At the PET-OMat-S (machine-learned potential) level, NiCo3Al4 (P4/mmm) shows a bulk modulus K of 170 GPa.
According to PET-OMat-S+D3(BJ) (machine-learned potential), Cd$_5$S$_5$SeZn (#8) has a bulk modulus K of 59 GPa.
At the PET-OMat-S (machine-learned potential) level, Pt$_3$Ta (#221) shows a bulk modulus K of 282 GPa.
According to PET-MAD-S 1.6 (machine-learned potential), ZrTiMo2Si2 (Pmn21) has a bulk modulus K of 159 GPa.
At the PET-OMat-S (machine-learned potential) level, Cu$_5$IrNi (#8) shows a bulk modulus K of 175 GPa.
According to PBEsol, Al$_5$CuTi$_4$ (#123) has a bulk modulus K of 122 GPa.
According to SevenNet-0 (machine-learned potential), InLu$_3$O$_6$ (#148) has a bulk modulus K of 147 GPa.
According to r2SCAN, H$_6$MnRb$_3$ (#225) has a bulk modulus K of 25 GPa.
At the PET-OMat-S (machine-learned potential) level, Cd3MnS3Se (P4/mmm) (remark: not the ground state) shows a bulk modulus K of 71 GPa.
At the PET-OMAD-S (machine-learned potential) level, KRhSe$_2$ (#166) shows a bulk modulus K of 55 GPa.
At the HSE06 level, In$_2$PdRh (#225) shows a bulk modulus K of 150 GPa.
According to PBEsol, CuMg$_5$ (#123) has a bulk modulus K of 44 GPa.